DFT results

Ba3ScZr2O9 (P-3m1), Ca substituting for Ba (site 2 of 2), 1 in 6 by TM -> density of states within about 0.4 eV of the Fermi energy 0.670 states/eV per atom
Mg2Sc3MnS8 (R-3m), neutral Cu interstitial, 28-atom cell by DFT (r2SCAN) -> density of states within about 0.4 eV of the Fermi energy 0.094 states/eV per atom, spin polarisation in the vicinity of the Fermi level 99.68 %, M$_{tot}$ per cell 9 Bohr magnetons, maximum local spin moment 4.151 Bohr magnetons
WTi5C4Si2 (P3m1) by DFT (PBEsol) -> density of states within about 0.4 eV of the Fermi energy 0.307 states/eV per atom
RuBi$_{2}$CaO$_{6}$ (R3, #146), Cd$_\text{Bi}$ defect (site 1 of 2), on 1 of 6 sublattice sites by TASK -> density of states within about 0.4 eV of the Fermi energy 0.267 states/eV per atom, spin polarisation in the vicinity of the Fermi level -99.89 %, M$_{tot}$ per cell 7 Bohr magnetons, maximum local spin moment 1.883 Bohr magnetons
Ga$_{4}$Zn$_{2}$Ta (I4/mmm, #139), Sn$_\text{Ga}$ defect, on 1 of 16 sublattice sites by DFT (r2SCAN) -> density of states within about 0.4 eV of the Fermi energy 0.360 states/eV per atom
Ni2In-type CoMnGe, Ir$_\text{Co}$ defect, on 1 of 12 sublattice sites by DFT (PBEsol) -> density of states within about 0.4 eV of the Fermi energy 0.775 states/eV per atom, spin polarisation in the vicinity of the Fermi level -11.62 %, M$_{tot}$ per cell 34.71 Bohr magnetons, maximum local spin moment 2.586 Bohr magnetons
Ti$_{5}$O (C2/c, #15), Va$_\text{Ti}^{×}$ defect (site 2 of 3), 36-atom supercell by SG4 -> density of states within about 0.4 eV of the Fermi energy 0.934 states/eV per atom
Nb$_{2}$ScMgN$_{4}$ (P2/m, #10) by HISS -> density of states within about 0.4 eV of the Fermi energy 0.276 states/eV per atom